DFT results

crystal & symmetry & functional & density of states within about 0.2 eV of the Fermi level [states/eV per atom] \\
\hline
Pd₂Ni₂Zn₃ & R3̄m, No. 166 & GGA-PBEsol & 0.509 \\